Compound & Symmetry & Case & Method & Remark & Result \\
\hline
bulk BP (F-43m) in which Si substitutes for 3.12% of the P (N_Si = 1.3×10²¹ cm⁻³) & - & neutral dopants in a periodic supercell, undoped r2SCAN lattice parameters, without SOC & r²SCAN & not checked against measurements & Fermi level position below the valence band maximum 0.334 eV; height of the conduction-band minimum (CBM) above the Fermi energy 1.655 eV \\
cubic ordered Ga0.25Al0.75P & P-43m, no. 215 & substitutional silver on the aluminum site (AgAl), chemically ordered alloy & r²SCAN & this charge state isn't settled & silver Bader net charge at a total defect charge of 0 0.19 e \\
polar orthorhombic (Pca21) HfO2 with Y on 6.25% of the cation sites and compensating vacancies on 1.56% of the O sites & - & film orientation (001), biaxial strain -3%, one Hf30Y2O63 SQS, switching path: uniform, via tetragonal & HSE06 on r2SCAN+rVV10 geometries & - & theoretical band gap (at the transition state) 5.29 eV \\
perovskite-type SrTiO3/SrHfO3 superlattice with (110) interfaces & - & 3 and 1 cation planes alternating, σ = 0, space group P21, pseudocubic a ≤ b, monodomain, T = 0 K, strain held fixed & r2SCAN+rVV10 with PBEsol's Born charges and ε∞ & this method missed its lab check; the cell is polar, so this may be a frozen ferroelectric's response; omits the quantum motion that keeps real SrTiO3 non-polar & smallest principal component of the static permittivity tensor 40.2; second-largest principal static dielectric constant 77.3; largest eigenvalue of the static dielectric tensor 117 \\
transition state of the gas-phase protolysis Al(CH3CH(CH3)O)(CH3)(NH2) + NH3 → Al(CH3CH(CH3)O)(NH2)2 + CH4 & - & on the S = 0 spin surface & ωB97X-D3(BJ) & - & abs(ν_imag) 1489 cm^-1; additional inter-reactant Al–H bond distance 1.80 Å; Mayer bond order of the additional Al–H bond between the two reactants 0.18; Σq_Hirshfeld (atoms of reactant 1) -0.04 e \\
selenium-doped AlP (F-43m) with a dopant concentration of 3.8×10²⁰ atoms/cm³ (1.56% of the phosphorus replaced) & - & neutral dopants in a periodic supercell, undoped r2SCAN lattice parameters, without SOC & LAK on r2SCAN geometries & not checked against measurements & electron Fermi energy (EF − Ec) with the donors replaced by host atoms and their electrons compensated by jellium 0.214 eV \\
Pca2₁ Hf0.5Zr0.5O2 with 12.5% Ti on the cation sites & - & film orientation (111), +2% biaxial strain, Hf14Zr14Ti4O64 simulation cell, one quasi-random structure & r2SCAN+rVV10 & - & effective CN of Ti 5.5; average bond distance of Ti to its bonded neighbors 1.980 Å; effective CN of Hf 6.5; average bond distance of Hf to its bonded neighbors 2.127 Å; effective CN of Zr 6.4; average bond distance of Zr to its bonded neighbors 2.139 Å \\
Ge & Fd-3m & ordered alloy with S on 1 of 16 Ge sites, neutral Ge15S cell of symmetry R3m, in tension along [111], other stresses relaxed & PBEsol & not checked against measurements; earlier instabilities weren't tested & theoretical tensile strength, taken at the first true-stress peak 10.0 GPa; nominal tensile strain at the stress maximum 20 %; relative change in theoretical tensile strength σth vs. the pure host -26.3 % \\
precursor complex in the gas-phase ligand metathesis of ScHBr2 with BH3 giving ScH2Br and BH2Br & - & singlet state & ωB97X-D3(BJ) & - & Sc-Br internuclear distance for the bond broken in going from reactants to products 2.42 Å; Sc-Br MBO (bond broken on reaction) 1.12; B-H internuclear distance for the bond broken in going from reactants to products 1.25 Å; B-H MBO (bond broken on reaction) 0.71; separation of the scandium and hydrogen atoms between which the reaction forms a bond 2.07 Å; Mayer bond order of the Sc–H bond formed in the reaction 0.26 \\
hexagonal tantalum nitride & P-62m, no. 189 & Pt impurity, chemical potentials bounded by the elemental phases or spontaneous vacancy formation, competing compounds not considered & RPBE on r2SCAN geometries & the same calculation in r2SCAN missed its lab check; may not be converged with the cell's size; this route is in doubt & Ta-rich equilibrium activation enthalpy of diffusion via V_Ta, with its most stable site as the zero of energy 5.53 eV; activation energy for Ta-vacancy-mediated diffusion at equilibrium under N-rich conditions, referenced to the most stable site 3.56 eV \\
gaseous TaCl4(NiPr2) & - & name: tetrachloro(diisopropylamido)tantalum & ωB97M-V without VV10//ωB97X-D3(BJ) & - & molecular dipole moment 5.39 D \\
Si(100)-(2×1), with one H on each dimer atom & - & band of the Mo-N stretch of N bonded to two C and Mo (mixed with the skeletal bend at Mo bonded to three N and Si; symmetric N-C stretch of CH3 bonded to N; one mode per cell) at the reacting site after the step Si-H* + Mo(NtBu)2(NMe2)2 → Si-Mo(NtBu)2(NMe2)* + HNMe2, 1.2 nm² cell & rev-vdW-DF2 & the product may have lower forms & d_avg of the bonds involved in the stretching mode 1.958 Å \\
BN & - & recoiling B atom, hexagonal BN structure, bonded to 3 N, 192-atom cell at 0 K, at r2SCAN+rVV10's lattice, kicked along [-0.46 -0.54 1 -0.4], 46° from pointing at a bonded neighbour, on a line that passes 1.0 Å from the N atom 1.0 Å ahead, one trajectory after a recoil of 24.8 eV & PBEsol on r2SCAN geometries & not checked against measurements & E_stored (relaxed defect configuration) 11.99 eV \\
Ni segregant at the N-terminated Ru(0001)/TiN(111) coincidence interface & - & one impurity atom per 1.01 nm², near-coincidence match of 16:13 surface cells, in-plane rotation 13.9°, misfit accommodated by straining TiN 0.3% and 0.3% & r²SCAN & not checked against measurements; an idealized interface, with no sites tried inside the TiN & E_seg,min (from a bulk Ru substitutional site, negative if bound) -0.52 eV \\
hydroxylated monoclinic HfO2(001) surface (7.6 bridging OH/nm²) & - & C atom (bonded to H, N and C; one of 2 alike) of intact adsorbed pyridine, surface concentration Γ = 0.95 nm⁻² & HSE06 ΔSCF on r2SCAN+rVV10 geometries & not checked against measurements & CLS of C 1s relative to C bonded to H, N and C in gaseous pyridine (C5H5N) -0.20 eV \\
a-Ga-Zn-O (cation ratio Ga:Zn = 2:1) & - & Ga atom (bonded to 4 O; 3.52 Å from the defect) at an O vacancy holding one H (charge +1; as H on metal; the missing O was bonded to 2 Ga and 2 Zn; nearest metals Ga at 2.2 Å, Zn at 2.4 Å, Ga at 2.4 Å, Zn at 2.6 Å and Ga at 3.5 Å) & HSE06 on r2SCAN geometries & such values missed their lab check; a learned potential made the glass; the sign means little, as η is near 1 & gallium-71 quadrupolar coupling C_Q -10.1 MHz \\